Computed values

Crystal & Case & Functional & D(E) averaged from about 0.2 eV below to about 0.2 eV above EF [states/eV per atom] \\
\hline
C11b PdTi2 (110) surface & 4.4 Å film & LDA & 1.760 \\